| Compound | Symmetry | Method | Calculated excess of the least direct gap over the band gap by G0W0, before the exciton [eV] |
|---|---|---|---|
| PdSeO3 | C2/m, #12 | G₀W₀@r2SCAN | 0.00 |
| Mg2SnGeP4 | I-4, #82 | G₀W₀@r2SCAN | 0.00 |
| B1 MgSe | - | G₀W₀@r2SCAN | 0.76 |
| pyrochlore La2Hf2O7 | Fd-3m, #227 | G₀W₀@r2SCAN | 0.00 |
| LiAlTe2 | I-42d | G₀W₀@r2SCAN | 0.00 |
| FeSi-type RuSi | P213, #198 | G₀W₀@r2SCAN | 0.12 |
| Ti3Sn7O20 | Cmmm, #65 | G₀W₀@r2SCAN | 0.00 |
| YSc3O6 | Ia-3, #206 | G₀W₀@r2SCAN | 0.06 |
| Ba3In4O9 | R32, #155 | G₀W₀@r2SCAN | 0.02 |
| rhombohedral LaOF | - | G₀W₀@r2SCAN | 0.00 |
| baddeleyite-type TaON | - | G₀W₀@r2SCAN | 0.20 |
| CsAlO2 | Fd-3m, #227 | G₀W₀@r2SCAN | 0.01 |